When the reaction GeH4(g) → GeH3* + H* (dissociative adsorption; GeH3 goes to the P atom and H to the Ge atom) at the two atoms of one dimer (bare Ge and bare P) on 2×1-reconstructed clean Ge(001) (slab model with a 2.56 nm² lateral cell) is calculated with r2SCAN+rVV10, the Ge–P distance for the bond formed in the reaction, in the product is 2.31 Å and the H–Ge distance for the bond formed in the reaction, in the product is 1.55 Å.